DFT results

r²SCAN predicts that polar o-HfO₂ co-doped on the cation sublattice with Lu (6.25%) and Nb (6.25%) (stress-free, one quasi-random Hf28Lu2Nb2O64 cell) (remark: not checked against measurements) has a direction-averaged optical permittivity of 4.80.
r²SCAN gives wurtzite AlN doped with 16.7% Sc on the cation sites, with the dopants aligned in continuous columns along the c axis (stress-free, Al40Sc8N48 cell, uniform polarization reversal through the layered hexagonal structure) (remark: the same calculation in r2SCAN+rVV10 missed its lab check; real films switch at far lower fields) an intrinsic switching field from the maximum slope of the energy path, forward of 25.1 MV/cm and an intrinsic switching field from the maximum slope of the energy path, backward of 25.1 MV/cm.
ωB97M-V//r²SCAN+rVV10 gives the reaction N-H* + SiH3Cl → N-SiH3* + HCl on a-Si₃N₄ with 4.3 NH₂/nm² and 4.3 NH/nm² (1.16 nm² cell) (remark: not checked against measurements; its edge-sharing tetrahedra may be unusually reactive; one patch of a glass that a learned potential made; the adsorbed by-product has given its proton to another atom; the slab has a lower form) a reaction energy from the separated reactants to the adsorbed products of -0.82 eV and a product desorption energy of 0.95 eV.
r²SCAN ΔSCF predicts that an O atom (neighbours In at 2.08 Å (which has 5 O), In at 2.17 Å (5 O), In at 2.31 Å (6 O), In at 2.42 Å (6 O); 2.47 Å from the defect) at an O vacancy (charge +2; the missing O was bonded to 4 In; nearest metals In at 2.3 Å, In at 2.4 Å, In at 2.4 Å, In at 2.8 Å and In at 3.4 Å) in amorphous oxide with a metal composition of In:Ga:Zn = 10:1:1 (remark: not checked against measurements; a learned potential made the glass; without the cell's charged background, about 0.2 eV higher per unit of positive charge) has an E_B(O 1s) − ⟨E_B(O 1s, defect-free film)⟩ of -0.06 eV.
GGA-PBEsol predicts that the Σ55 (756)[11-2] symmetric tilt grain boundary in bcc Ta (remark: the same calculation in r2SCAN missed its lab check) has an E_GB of 1.492 J/m2.
r²SCAN + Kubo-Greenwood on PBEsol geometries gives randomly placed Os atoms on Al sites in Os2Al3 [I4/mmm] (6.0 per 100 lattice sites, or 10% of the Al sites, begun with parallel moments, atoms at rest, averaged over directions) (remark: not checked against measurements; over 15% unsure, as the sampled cells differ; some moments ended antiparallel, which may not be the lowest order; this functional tends to overestimate metals' moments) a spin-up residual resistivity (spin parallel to the initial moments) of 470 μΩ cm and a spin-down residual resistivity (spin antiparallel to the initial moments) of 460 μΩ cm.
r²SCAN gives an O atom (bonded to 1 In, 1 Ga and 2 Zn; to 1 In, 1 Ga and 1 Zn without the defect; 3.66 Å from the defect) at interstitial H (charge -1; as H on metal; nearest metals Ga at 1.7 Å, Ga at 2.0 Å, Zn at 2.9 Å, Ga at 2.9 Å and Ga at 3.4 Å) in low-density a-InGaZnO₄ model with ρ = 5.53 g·cm⁻³ (remark: such values missed their lab check; a learned potential made the glass; usually not the lowest form at this charge; includes a lasting rearrangement of the glass) a nuclear quadrupole coupling constant C_Q of ¹⁷O of -4.32 MHz and an asymmetry parameter of the nuclear quadrupole interaction of 0.38.
r²SCAN gives monoclinic (P21/c) ZrO2 with Nb on 12.5% of the cation sites and compensating vacancies on 3.12% of the cation sites (stress-free, one quasi-random Zr27Nb4O64 cell) an average low-frequency dielectric constant at constant strain of 21.4, an ε_min^S (static, smallest principal value) of 17.5, an intermediate principal static κ at fixed strain of 22.3 and a largest principal static dielectric constant at fixed strain of 24.5.
r²SCAN+rVV10 gives hexagonal LaErO₃ with 4H stacking (stress-free) (remark: not checked against measurements; the 4H hexagonal cell is probably only metastable; the 4H hexagonal cell is partly reconstructed; the 4H hexagonal cell's phonons weren't tested) an energy relative to perovskite of 430.3 meV per formula unit.
harmonic transition-state theory on optB88-vdW//rev-vdW-DF2 predicts that the reaction CH3CHCHC* → CH2CHCHC* + H* on Ru(0001) (remark: the same calculation in rev-vdW-DF2 missed its lab check on barriers) has a log10 of the forward rate coefficient in s⁻¹ at 200 °C of 8.8, a log10 of the forward rate coefficient in s⁻¹ at 300 °C of 9.4, a log10 of the forward rate coefficient in s⁻¹ at 400 °C of 9.9 and a log10 of the reverse reaction rate per site in s⁻¹ at unit coverages and 300 °C of 5.8.
rev-vdW-DF2//r²SCAN+rVV10 predicts that tricarbonyl(trimethylenemethane)ruthenium adsorbed on a full inhibitor layer of ethanol (bound by EtOH → C2H5O* + ½ H2; 6.7 per nm²), less one molecule per cell, on clean tungsten (110) surface (1.48 nm² cell) (remark: not checked against measurements; it binds more strongly between the inhibitors; the reference layer relaxed to a lower form) has an adsorption energy for molecular (undissociated) adsorption, negative if favorable of -0.24 eV.
CCSD(T)//PBE0-D3(BJ) predicts that the gas-phase reaction Ti(vinyl)Cl3 → TiCl3 + vinyl (remark: not checked against measurements) has a DH_298 (bond dissociation enthalpy) of 256.9 kJ/mol.